{"compound": "clean Ru(0001)", "system": "reaction [C4H9S]* + MoO2Cl2 → Cl* + [C4H9S]MoO2Cl* at a full inhibitor layer of butanethiol (bound by BuSH → C4H9S* + ½ H2; 5.7 per nm²), less one molecule per cell,, cell footprint 1.57 nm²", "method": "rev-vdW-DF2//r²SCAN+rVV10", "remark": "not checked against measurements; from a constrained structure, not a true saddle; the top may be a constrained point on the way into the layer", "transition-state energy (relative to the separated reactants) [eV]": 0.21}
{"compound": "amorphous Al2SiO5", "system": "reaction Si-O + H2O → Si-OH + H-O of one molecule with one Si-O bond, at one 1.61 Å bond picked for a low product, with the attacked Si bonded to 4 O, and the leaving O to 1 Si and 1 Al at an angle of 113° to the bond", "method": "r²SCAN+rVV10", "remark": "barely checked against measurements; a learned potential made the glass; other bonds change too; probably about 0.2 eV too low, to judge by coupled cluster on molecules; the search is unsure in glasses with a metal; the highest of 2 saddles; includes the molecule's move from another atom, where it may react more easily; a higher saddle may lie on the way", "activation barrier (from the molecule's lowest state beside the bond) [eV]": 1.99}
{"compound": "isolated neutral Mg–Zn atom pair", "system": "lowest-energy electronic solution found, interaction potential in units of the bare nucleus–nucleus Coulomb energy", "method": "scalar-relativistic r²SCAN", "remark": "not checked against measurements", "screening function (0.2 Å apart)": 0.266, "screening function (0.25 Å apart)": 0.212, "screening function (0.3 Å apart)": 0.166, "screening function (0.35 Å apart)": 0.131, "screening function (0.4 Å apart)": 0.105, "screening function (0.45 Å apart)": 0.0845}
{"compound": "the reaction Ta(CH3)2* → Ta(CH3)* + CH3* on Al-terminated Al3Ta(110)", "method": "RPBE//rev-vdW-DF2", "remark": "the saddle has no imaginary mode on a rigid slab", "activation barrier from the adsorbed reactant [eV]": 0.86}